We ran PBE on CsHgCl3 (#198) and found that its net moment is 0.00 μB per atom. When BeNi2OF4 (#141) is calculated with r2SCAN+U, the net moment is 0.50 μB per atom. We ran r2SCAN on Mn5RhPd2 (#139) and found that its net moment is 1.71 μB per atom. We ran r2SCAN+rVV10 on KBiO2 (#15) and found that its net moment is 0.00 μB per atom. We ran r2SCAN on ZnCo2S4 (#12) and found that its net moment is 0.00 μB per atom. When YZr3N4 (#123) is calculated with r2SCAN, the net moment is 0.00 μB per atom. We ran r2SCAN on Rh14B5 (#8) and found that its net moment is 0.20 μB per atom. We ran r2SCAN on BaU2O7 (I41/amd) and found that its net moment is 0.00 μB per atom.